DFT results

Y4SnSiS2 (I-4m2) / MS-PBEl / density of states within about 0.2 eV of the Fermi level: 0.187 states/eV per atom
In2NAs (P3m1) / HLE17 / density of states within about 0.2 eV of the Fermi level: 0.256 states/eV per atom
Mg3La3Pt2Pd (P-62m) / r²SCAN / density of states within about 0.2 eV of the Fermi level: 0.721 states/eV per atom
MnP-type iridium monosilicide, (001) plane strained biaxially by +1% / GGA-PBEsol / density of states within about 0.2 eV of the Fermi level: 0.451 states/eV per atom / energy relative to the unstrained cell: 3.098 meV/atom / mean in-plane stress, positive in tension: 3.600 GPa
Ti3MoCo3Al (P-6m2) / HSE / density of states within about 0.2 eV of the Fermi level: 0.413 states/eV per atom
PtPd3P (C2/m) / SCAN / density of states within about 0.2 eV of the Fermi level: 0.415 states/eV per atom
A15 V3Sn, [111] axis strained uniaxially by -3.6% / BEEF-vdW / density of states within about 0.2 eV of the Fermi level: 1.435 states/eV per atom / energy relative to the unstrained cell: 1.087 meV/atom / uniaxial stress, positive in tension: -1.878 GPa
LaIrAs (I41md), [100] axis strained uniaxially by -3% / v2-sregTM (remark: doubtful: the average over energy may be far from the value at the Fermi level itself, and can even change the other way) / density of states within about 0.2 eV of the Fermi level: 0.550 states/eV per atom